DFT results

Calculations on the alpha-CaSiN₂ (001) surface (outermost layer N, subsurface CaSi, N, N, CaSi, N, N and CaSi, from the bulk band edges) with r²SCAN yield an electron affinity of 0.63 eV.
With HSE06, we obtain for the (010) surface of Ag2TeS3 [Cc] (ending in S over Ag, from the bulk band edges) an electron affinity of 4.26 eV.
With HSE06, we obtain for the CaMg₂F₆ (010) surface [C2/m] (outermost layer CaMg₂F₆, subsurface CaMg₂F₆, from the bulk band edges) an electron affinity of 0.43 eV.
Calculations on the FeSnF₄ (001) surface [P1̄] (outermost layer Sn, subsurface 2 F, from the bulk band edges) with r²SCAN+U yield an electron affinity of 2.48 eV.
With r²SCAN, we obtain for the Al₂HfO₅ (100) surface [Cmcm] (outermost layer Al₂HfO₅, subsurface Al₂HfO₅, from the bulk band edges) an electron affinity of 0.60 eV.
With HSE06, we obtain for the (100) surface of C8H12Li2N2O13 [P21/m] (ending in 2 H over H2O4, from the bulk band edges) an electron affinity of 4.16 eV.
With r²SCAN, we obtain for the Sr₂TmTaO₆ (001) surface [P2₁/c] (outermost layer O, subsurface 2 Sr, from the bulk band edges) (remark: 4f levels left out) an electron affinity of 0.07 eV.
Calculations on the (100) surface of Er2Cu2O5 [Pna21] (ending in half a plane of O over Cu, Er, half a plane of O, O, 2 O, Er, Cu, Cu, Er, 2 O, O, 2 O, Er, Cu, Cu, Er, 2 O, O, 2 O, Er, Cu, Cu, Er, 2 O and O, from the bulk band edges) with r²SCAN (remark: 4f levels left out) yield an electron affinity of 4.31 eV.
With HSE06, we obtain for the ZrGeO₄ (101) surface [I4₁/amd] (outermost layer Zr, subsurface 2 O, from the bulk band edges) an electron affinity of 1.16 eV.
Calculations on the Rb₄CaBr₆ (101̄1) surface [R3̄c] (outermost layer Br, subsurface 2 Rb, from the bulk band edges) with r²SCAN+rVV10 yield an electron affinity of 1.07 eV.
Calculations on the scheelite-type KTcO₄ (101) surface (outermost layer K, subsurface O, from the bulk band edges) with r²SCAN yield an electron affinity of 3.22 eV.
Calculations on the Cu₂GaBSe₄ (101) surface [I4̄] (outermost layer Cu, subsurface Se, from the bulk band edges) with r²SCAN yield an electron affinity of 3.70 eV.
With HSE06, we obtain for the AgCuTiTe₃ (401̄) surface [C2/m] (outermost layer AgTe, subsurface Te, from the bulk band edges) an electron affinity of 4.32 eV.
With r²SCAN+rVV10, we obtain for the CsAlCl₄ (100) surface [Pnma] (outermost layer Cl, subsurface Cs, from the bulk band edges) an electron affinity of 1.13 eV.
Calculations on the Sr₅As₃H (101̄1) surface [P6₃/mcm] (outermost layer half a layer of Sr₂H, subsurface As, from the bulk band edges) with HSE06 yield an electron affinity of 1.71 eV.
With r²SCAN+rVV10, we obtain for the GeAs₂Te₄ (0001) surface [R3̄m] (outermost layer Te, subsurface As, from the bulk band edges) an electron affinity of 4.35 eV.
With r²SCAN+rVV10, we obtain for the (001) surface of Ba2TiS4 [P21/m] (ending in Ba over S, from the bulk band edges) an electron affinity of 2.00 eV.
Calculations on the MgNi₄O₈ (011̄2) surface [R3̄m] (outermost layer O, subsurface Ni₂O₂, from the bulk band edges) with r²SCAN+U yield an electron affinity of 5.93 eV.
Calculations on the Ba₃Ta₆Si₄O₂₆ (0001) surface [P6̄2m] (outermost layer Ba₃O₃, subsurface 6 O, from the bulk band edges) with HSE06 yield an electron affinity of -0.24 eV.
With HSE06, we obtain for the BaGd₂PdO₅ (001) surface [P4/mbm] (outermost layer half a layer of O, subsurface BaPd, from the bulk band edges) an electron affinity of 2.37 eV.
With r²SCAN+U, we obtain for the Ba₃Ti₄O₉ (100) surface [C2] (outermost layer O, subsurface Ba, from the bulk band edges) (remark: The ionisation energy lies outside the usual range, so it may be wrong) an electron affinity of 0.88 eV.
With HSE06, we obtain for the C₂₀H₂₆O₁₆Zn₂ (001) surface [P1̄] (outermost layer 2 H, subsurface O, from the bulk band edges) an electron affinity of 2.83 eV.
Calculations on the Ba₃Cr₂WO₉ (101̄2) surface [P6₃/mmc] (outermost layer half a layer of Ba, subsurface BaO₂, from the bulk band edges) with HSE06 yield an electron affinity of 0.94 eV.
Calculations on the LaBi₂O₄I (001) surface [P4/mmm] (outermost layer half a layer of I, subsurface Bi, from the bulk band edges) with r²SCAN yield an electron affinity of 5.32 eV.
With r²SCAN+U, we obtain for the Co₂GeO₄ (011̄2) surface [R3̄m] (outermost layer Co₂O₄, subsurface Ge, from the bulk band edges) an electron affinity of 3.66 eV.
With HSE06, we obtain for the (100) surface of ErSF [P4/nmm] (ending in ErSF over ErSF, from the bulk band edges) (remark: 4f levels left out) an electron affinity of 3.92 eV.
Calculations on the Nd₄Ni₃O₈ (101) surface [I4/mmm] (outermost layer NiO, subsurface NiO and O, from the bulk band edges) with r²SCAN+U (remark: 4f levels left out) yield an electron affinity of 3.32 eV.
With HSE06, we obtain for the KC₆O₃NH₂Cl₂ (010) surface [P1̄] (outermost layer O, subsurface H, from the bulk band edges) an electron affinity of 3.64 eV.
Calculations on the CuMoF₆ (011) surface [P1̄] (outermost layer half a layer of Cu, subsurface F, from the bulk band edges) with HSE06 yield an electron affinity of 5.59 eV.
With r²SCAN, we obtain for the (010) surface of HfTiO4 [P2/c] (ending in 2 O over Hf, from the bulk band edges) an electron affinity of 4.75 eV.
Calculations on the Tl₄Nb₂S₁₁ (010) surface [P1̄] (outermost layer S, subsurface Tl, S, S, S, Nb and S, from the bulk band edges) with HSE06 yield an electron affinity of 3.44 eV.
Calculations on the NbO₂ (100) surface [I4₁/a] (outermost layer 2 O, subsurface Nb, from the bulk band edges) with r²SCAN yield an electron affinity of 4.69 eV.